Hf<sub>3</sub>InB<sub>4</sub>Bi (space group P3m1) by r2SCAN meta-GGA => average volume per atom 15.0 Å3/atom